Calculated properties

Pd6NiPtGe4Si4 (space group #8); MACE-MPA-0 (machine-learned potential); formation energy from the elements: -0.5 eV/atom
CaMg2CdN2I2 (space group #35); PBEsol (remark: doubtful); mh* (harmonic average over directions): 0.667 mₑ
GeCu2O4 (space group I-42m); PBE; lowest q = 0 optical phonon frequency ν_opt (minus sign if imaginary): 98.30 cm^-1
rock-salt CsCl (space group Fm-3m), (001) surface, 3.4 Å film; r2SCAN+D3(BJ); surface formation energy: 0.2 J/m^2